Simulation summary

clean (001)-oriented monoclinic HfO$_{2}$ surface, O atom (bonded to C, and to 2 Hf of the surface) of intact adsorbed hexafluoroacetylacetone (enol), coverage 0.95 per nm² by r²SCAN on r²SCAN+rVV10 geometries (remark: the surface is metastable, as it has a lower form; at best metastable, as a reacted form is lower; a bond of the surface opens) -> ground-state q$_{Bader}$(O) -1.27 e, q$_{Bader}$(O) with the core hole (hole charge included) -0.75 e, gain in QTAIM electron population of the adsorbate due to the core hole (exaggerates the charge transfer) 0.25